Calculated properties

Formula & Space group & Case & Method & Remark & Result \\
\hline
AlAgSb₄O₁₂ & P2/m, monoclinic & neutral F at an interstitial site (Fᵢ), pure-element reservoirs, 36-atom supercell & PET-MAD-S 1.6 (machine-learned potential) & - & energy of formation -0.23 eV \\
hcp Ru & - & - & PW91 & - & mean density of states in a window of roughly ±0.2 eV centred on E_F 0.842 states/eV per atom \\
SnSi₂Ge₃(112̄0) surface & P3m1, trigonal & film thickness: 8.1 Å, termination: H & rev-vdW-DF2 & doubtful: it includes the strain energy of another functional's geometry & surface energy γ relative to the bulk crystal and gas-phase H₂ 0.377 J/m^2 \\
Ag₂As₂S₃TeSe₂ & Cm, monoclinic & - & PBE+rVV10L & - & mean density of states in a window of roughly ±0.4 eV centred on E_F 0.296 states/eV per atom \\
lithium scandium bismuth sulfide (Li₂ScBiS₄) & C2/m, monoclinic & (010) surface, film thickness 5.7 Å & PBEsol & - & surface formation energy 0.89 J/m^2 \\
PtAs & P63/mmc & - & PBE & - & mean density of states in a window of roughly ±0.4 eV centred on E_F 0.486 states/eV per atom \\
tantalum niobium nitride (TaNbN) & P31m, trigonal & neutral Ta vacancy (V_Ta), 27-atom simulation cell & r²SCAN & - & mean density of states in a window of roughly ±0.4 eV centred on E_F 0.360 states/eV per atom \\
As₄S₄TeSe & Imm2, orthorhombic & - & PET-OMat-S+D3(BJ) (machine-learned potential) & doubtful: it relaxed to a cell whose proportions differ from the given one's by over 8% & highest zone-center phonon frequency of the computed cell 374.3 cm-1; As₂S₂Te–As₂S₂Se mixing energy (I41md endmembers as reference) 1.182 meV per atom \\